Simulation summary

[transition-state theory on ωB97M-V//r²SCAN+rVV10] dried amorphous SiO2, with strained, exposed Si and 1.4 free OH per nm², PH3 adsorbed, 1.45 nm² cell (remark: not checked against measurements; one patch of a glass that a learned potential made; the slab has a lower form): Arrhenius activation energy of molecular desorption at 250 °C = 0.42 eV, log10 of the rate constant for non-dissociative desorption in s⁻¹ at 150 °C = 10.5, log10 of the rate constant for non-dissociative desorption in s⁻¹ at 250 °C = 11.5, log10 of the rate constant for non-dissociative desorption in s⁻¹ at 350 °C = 12.2, log10 of the rate constant for non-dissociative desorption in s⁻¹ at 450 °C = 12.6